With r2SCAN+rVV10, we obtain for the (110) face of SnCoGe (F-43m) (14.5 Å film) a γ_surf of 1.3 J/m^2.
Calculations on the (010) surface of RhAsS (Pca21) (11.5 Å film) with r2SCAN meta-GGA yield a γ_surf of 1.5 J/m^2.
With PET-OMat-S (machine-learned potential), we obtain for the (001) face of TiVGe (P4/nmm) (21.0 Å film) a γ_surf of 1.7 J/m^2.
With MACE-MPA-0 (machine-learned potential), we obtain for the (100) surface of Ce2Pd2In (P4/mbm) (7.7 Å film) a γ_surf of 1.1 J/m^2.
Calculations on the (001) face of Mg8Rh2Au (C2/m) (18.5 Å film) with r2SCAN+SOC (remark: doubtful: it includes the strain energy of another functional's geometry) yield a γ_surf of 1.5 J/m^2.
With HSE06 hybrid DFT, we obtain for the (100) face of Pb2HgS3 (C2/m) (6.0 Å film) a γ_surf of 0.5 J/m^2.
With DFT (PBEsol), we obtain for the (100) face of RbKSb2S4 (C2) (7.6 Å film) a γ_surf of 0.2 J/m^2.
Calculations on the (10-10) face of LaPdAg2In4 (R-3m) (4.0 Å film) with HSE06 hybrid DFT (remark: doubtful: it includes the strain energy of another functional's geometry) yield a γ_surf of 0.9 J/m^2.
With DFT (PBEsol), we obtain for the (101) surface of Hf2Ge (I4/mcm) (4.1 Å film) a γ_surf of 2.1 J/m^2.
Calculations on the (110) face of RuRh2Pd (P4/mmm) (5.7 Å film) with HSE06 hybrid DFT (remark: doubtful: it includes the strain energy of another functional's geometry) yield a γ_surf of 2.5 J/m^2.
With r2SCAN meta-GGA, we obtain for the (100) face of FeCoPt (Imm2) (5.3 Å film) (remark: doubtful: it includes the strain energy of another functional's geometry) a γ_surf of 2.1 J/m^2.
Calculations on the (110) surface of Mg2SSe (I-42d) (12.3 Å film) with r2SCAN meta-GGA yield a γ_surf of 0.6 J/m^2.
Calculations on the (010) face of Mg2Zn3Al2 (C2/m) (10.2 Å film) with HSE06 hybrid DFT (remark: doubtful: it includes the strain energy of another functional's geometry) yield a γ_surf of 0.9 J/m^2.
Calculations on the (001) surface of YZn2Ge2 (Cmcm) (7.9 Å film) with SG4 (remark: doubtful: it includes the strain energy of another functional's geometry) yield a γ_surf of 1.2 J/m^2.
Calculations on the (100) surface of MgGa2SiN4 (I-42m) (9.1 Å film) with r2SCAN meta-GGA yield a γ_surf of 3.5 J/m^2.
Calculations on the (100) face of HgZn2Te3 (I-4m2) (8.8 Å film) with r2SCAN meta-GGA yield a γ_surf of 0.2 J/m^2.
Calculations on the (100) face of LaY2In (I-4m2) (9.5 Å film) with DFT (PBEsol) yield a γ_surf of 1.0 J/m^2.
With MACE-MPA-0 (machine-learned potential), we obtain for the (100) face of dinickel silicide (P4/nmm) (11.9 Å film) a γ_surf of 1.8 J/m^2.
With PET-OMat-S (machine-learned potential), we obtain for the (101) face of Ta5Fe (P4/mmm) (9.1 Å film) a γ_surf of 2.5 J/m^2.
Calculations on the (11-20) surface of CsHgBiF6 (P312) (12.5 Å film) with HSE12+SOC (remark: doubtful: it includes the strain energy of another functional's geometry) yield a γ_surf of 0.1 J/m^2.
With BEEF-vdW, we obtain for the (100) surface of BaMgAu2Ga (I-4m2) (6.6 Å film) (remark: doubtful: it includes the strain energy of another functional's geometry) a γ_surf of 0.7 J/m^2.
Calculations on the (001) face of AgPbAsS3 (P21/c) (3.6 Å film) with PET-MAD-S 1.6 (machine-learned potential) yield a γ_surf of 0.2 J/m^2.
With HSE06 hybrid DFT, we obtain for the (100) surface of Nb2CuSi2 (Immm) (12.8 Å film) (remark: doubtful: it includes the strain energy of another functional's geometry) a γ_surf of 2.5 J/m^2.
With MACE-MPA-0 (machine-learned potential), we obtain for the (001) face of WRh4Pt4 (I4/mmm) (7.8 Å film) a γ_surf of 2.3 J/m^2.
Calculations on the (100) surface of NiCu2Al (I-4m2) (5.4 Å film) with WC (remark: doubtful: it includes the strain energy of another functional's geometry) yield a γ_surf of 1.9 J/m^2.
With BLYP, we obtain for the (001) face of Sr2Au (Pnnm) (4.5 Å film) (remark: doubtful: it includes the strain energy of another functional's geometry) a γ_surf of 0.4 J/m^2.
With PET-OMAD-S (machine-learned potential), we obtain for the (10-10) face of PtAg5 (P-62m) (4.3 Å film) a γ_surf of 1.2 J/m^2.
With r2SCAN meta-GGA, we obtain for the (100) face of NbW2Mo8 (C2/m) (11.2 Å film) a γ_surf of 3.7 J/m^2.
With DFT (PBEsol), we obtain for the (110) surface of CrIr5 (Amm2) (6.9 Å film) a γ_surf of 3.3 J/m^2.
With r2SCAN meta-GGA, we obtain for the (10-10) face of NiZn2Al6 (P-62m) (17.9 Å film) a γ_surf of 0.9 J/m^2.
With PET-OMat-S (machine-learned potential), we obtain for the (11-20) surface of Ti2Ru4PtAl3 (R3m) (6.4 Å film) a γ_surf of 2.3 J/m^2.
Calculations on the (111) face of Y3Al (Pm-3m) (5.4 Å film) with HSE06 hybrid DFT (remark: doubtful: it includes the strain energy of another functional's geometry) yield a γ_surf of 1.0 J/m^2.